Computed values

HSE06 on r2SCAN+rVV10 geometries predicts that tetragonal (P42/nmc) Hf0.5Zr0.5O2 with Ga on 12.5% of the cation sites and compensating vacancies on 3.12% of the O sites (clamped to the polar phase's (001) plane at +2% biaxial strain, in its own lowest orientation, one quasi-random Hf14Zr14Ga4O62 cell) (remark: the same calculation in r2SCAN+rVV10 missed its lab check; the polar phase is strongly distorted; the tetragonal cell is distorted, and is tetragonal only on average) has an energy relative to the polar orthorhombic Pca2_1 film of -13.6 meV per formula unit.

r2SCAN+rVV10 predicts that antipolar orthorhombic (Pbca) HfO₂ doped with 6.25 cat.% Ca, charge-compensated by oxygen vacancies on 3.12% of the O sites (in-plane cell vectors of the polar phase's (111) plane scaled by -2% biaxial strain, own orientation of lowest energy, one special quasi-random Hf₃₀Ca₂O₆₂ cell) (remark: not checked against measurements) has an energy relative to the polar orthorhombic Pca2_1 film of -27.1 meV per formula unit.

DFT (LDA) predicts that antipolar orthorhombic (Pbca) HfO2 with Sc on 6.25% of the cation sites and compensating vacancies on 1.56% of the O sites (clamped to the polar phase's (111) plane at 0% biaxial strain, in its own lowest orientation, one quasi-random Hf30Sc2O63 cell) (remark: not checked against measurements) has an energy relative to the polar orthorhombic Pca2_1 film of -13.9 meV per formula unit.

DFT (LDA) predicts that Hf₀.₅Zr₀.₅O₂ in the orthorhombic Pbcn structure with 6.25% Sn substitution on the cation sublattice (in-plane cell vectors of the polar phase's (001) plane scaled by -2% biaxial strain, own orientation of lowest energy, one special quasi-random Hf₁₅Zr₁₅Sn₂O₆₄ cell) (remark: not checked against measurements) has an energy relative to the polar orthorhombic Pca2_1 film of 81.3 meV per formula unit.

DFT-PBEsol predicts that non-polar orthorhombic (Pbcn) HfO2 with Ti on 12.5% of the cation sites (clamped to the polar phase's (001) plane at 0% biaxial strain, in its own lowest orientation, one quasi-random Hf28Ti4O64 cell) (remark: not checked against measurements) has an energy relative to the polar orthorhombic Pca2_1 film of 45.6 meV per formula unit.

HSE06 on r2SCAN+rVV10 geometries predicts that Y,Ta co-doped antipolar orthorhombic Pbca Hf₀.₅Zr₀.₅O₂ with 6.25% Y and 6.25% Ta on the cation sites (in-plane cell vectors of the polar phase's (001) plane scaled by 0% biaxial strain, own orientation of lowest energy, one special quasi-random Hf₁₄Zr₁₄Y₂Ta₂O₆₄ cell) (remark: not checked against measurements) has an energy relative to the polar orthorhombic Pca2_1 film of -8.4 meV per formula unit.

DFT-PBEsol gives O-deficient antipolar orthorhombic (Pbca) HfO₂ with 3.12% of the O sites vacant, uncompensated (epitaxially matched to polar-phase (001) at -2% in-plane biaxial strain, oriented to minimize its own energy, Hf₃₂O₆₂ cell) (remark: not checked against measurements) an energy relative to the polar orthorhombic Pca2_1 film of -43.1 meV per formula unit.

HSE06 on r2SCAN+rVV10 geometries predicts that O-deficient antipolar orthorhombic (Pbca) Hf₀.₅Zr₀.₅O₂ with 3.12% of the O sites vacant, uncompensated (in-plane cell vectors of the polar phase's (111) plane scaled by +2% biaxial strain, own orientation of lowest energy, one special quasi-random Hf₁₆Zr₁₆O₆₂ cell) (remark: not checked against measurements) has an energy relative to the polar orthorhombic Pca2_1 film of -3.2 meV per formula unit.

HSE06 on r2SCAN+rVV10 geometries gives the polar Pca2₁ phase of HfO₂ with 6.25 cat.% Gd and compensating vacancies on 1.56% of O sites (in-plane cell vectors of the polar phase's (001) plane scaled by 0% biaxial strain, own orientation of lowest energy, one special quasi-random Hf₃₀Gd₂O₆₃ cell) (remark: not checked against measurements) an energy relative to the polar orthorhombic Pca2_1 film of 0.0 meV per formula unit.

DFT (LDA) gives Ce-doped tetragonal Hf₀.₅Zr₀.₅O₂ (P42/nmc) with 12.5% of the cation sites substituted (in-plane cell vectors of the polar phase's (111) plane scaled by -2% biaxial strain, own orientation of lowest energy, one special quasi-random Hf₁₄Zr₁₄Ce₄O₆₄ cell) (remark: the same calculation in r2SCAN+rVV10 missed its lab check; the tetragonal cell is distorted, and is tetragonal only on average) an energy relative to the polar orthorhombic Pca2_1 film of -8.1 meV per formula unit.

DFT (LDA) gives the P21/c monoclinic phase of ZrO₂ with Al dopants on 6.25% of cation sites and Ta co-dopants on 6.25% (in-plane cell vectors of the polar phase's (001) plane scaled by 0% biaxial strain, own orientation of lowest energy, one special quasi-random Zr₂₈Al₂Ta₂O₆₄ cell) (remark: not checked against measurements) an energy relative to the polar orthorhombic Pca2_1 film of -28.8 meV per formula unit.

r2SCAN+rVV10 gives vacancy-compensated La-doped Hf₀.₅Zr₀.₅O₂ (monoclinic, P21/c) with 12.5% La on cation sites and 3.12% vacancies on O sites (in-plane cell vectors of the polar phase's (001) plane scaled by +2% biaxial strain, own orientation of lowest energy, one special quasi-random Hf₁₄Zr₁₄La₄O₆₂ cell) (remark: not checked against measurements; the polar phase is strongly distorted) an energy relative to the polar orthorhombic Pca2_1 film of -24.9 meV per formula unit.

r2SCAN+rVV10 gives O-deficient orthorhombic Pca2_1 Hf₀.₅Zr₀.₅O₂ with uncompensated vacancies on 1.56% of the O sites (in-plane cell vectors of the polar phase's (111) plane scaled by +2% biaxial strain, own orientation of lowest energy, one special quasi-random Hf₁₆Zr₁₆O₆₃ cell) (remark: not checked against measurements) an energy relative to the polar orthorhombic Pca2_1 film of 0.0 meV per formula unit.

DFT-PBEsol predicts that monoclinic (P21/c) ZrO2 with La on 6.25% of the cation sites and Ta on 6.25% of the cation sites (clamped to the polar phase's (001) plane at -2% biaxial strain, in its own lowest orientation, one quasi-random Zr28La2Ta2O64 cell) (remark: not checked against measurements) has an energy relative to the polar orthorhombic Pca2_1 film of -22.3 meV per formula unit.

DFT (LDA) gives tetragonal (P42/nmc) Hf0.5Zr0.5O2 with Mg on 6.25% of the cation sites and compensating vacancies on 3.12% of the O sites (clamped to the polar phase's (001) plane at 0% biaxial strain, in its own lowest orientation, one quasi-random Hf15Zr15Mg2O62 cell) (remark: the same calculation in r2SCAN+rVV10 missed its lab check) an energy relative to the polar orthorhombic Pca2_1 film of -2.5 meV per formula unit.

DFT-PBEsol predicts that Hf₀.₅Zr₀.₅O₂ with the monoclinic P21/c structure, N incorporated on 3.12% of anion sites, O-site vacancies (1.56%) providing charge compensation (in-plane cell vectors of the polar phase's (111) plane scaled by +2% biaxial strain, own orientation of lowest energy, one special quasi-random Hf₁₆Zr₁₆O₆₁N₂ cell) (remark: not checked against measurements) has an energy relative to the polar orthorhombic Pca2_1 film of -23.8 meV per formula unit.